First-principles data

[HSE06 ΔSCF on r2SCAN geometries] amorphous InGaZnO4, O atom (neighbours Ga at 2.00 Å (which has 6 O), In at 2.17 Å (4 O), In at 2.21 Å (5 O), Ga at 2.23 Å (4 O); 2.57 Å from the defect) at an O vacancy holding one H (charge +1; as H on metal; the missing O was bonded to 2 In and 1 Ga; nearest metals Ga at 1.9 Å, In at 2.1 Å, In at 2.7 Å, In at 3.5 Å and In at 3.6 Å) (remark: not checked against measurements; a learned potential made the glass; without the cell's charged background, about 0.2 eV higher per unit of positive charge): ΔBE(O 1s) relative to the O mean in the defect-free film = -0.51 eV
[r2SCAN ΔSCF on HSE06 geometries] SiO2/Si(001) (model 2), O atom (bonded to 2 Si at 1.66 to 1.69 Å with an angle of 137°; 1.7 Å from the defect's centre; 1.3 Å into the Si from the interface) at a Si dangling bond (backed by two O and one Si) (charge +1; at the interface) in a stack (remark: atoms' shifts narrowly missed their lab check; one small model of the interface; the defect has rebonded away from its first site): change in the same atom's O 1s binding energy on introducing the defect = 0.56 eV
[PBEsol ΔSCF on r2SCAN+rVV10 geometries] OH-terminated m-HfO2(-111) (terminal OH: 2.3 nm⁻², bridging OH: 2.3 nm⁻²), O atom (in H2HfO2; bonded to H and Hf) of the adsorbed product of the step O-H* + O-Hf(OH)3* → (O)2Hf(OH)2* + H2O (earlier: HfCl4 binds at O-H and loses Cl as HCl, then H2O replaces the grafted group's Cl with OH, releasing HCl (three times)), 0.76 nm⁻² coverage (remark: not checked against measurements; the product may have lower forms): O 1s binding energy shift relative to O bonded to 2 H in gas-phase H2O = -2.77 eV
[r2SCAN ΔSCF on r2SCAN+rVV10 geometries] amorphous SiO2 with a surface Si-CH3 density of 4.1 nm⁻², O atom (in O4Ru; bonded to Ru; one of 2 alike) of reacted RuO4 (turned into CH3O4Ru (with CH3 from the slab, on Si)), 0.69 nm⁻² coverage (remark: not checked against measurements; one small patch, and a learned potential made the glass; other products may be lower; less sure, as electrons probably drifted into a level that the hole pulls down): O 1s XPS chemical shift referenced to the O atom bonded to Ru in the free RuO4 molecule = -2.31 eV, final-state contribution to the O 1s core-level shift relative to O bonded to Ru in gas-phase RuO4 = -1.17 eV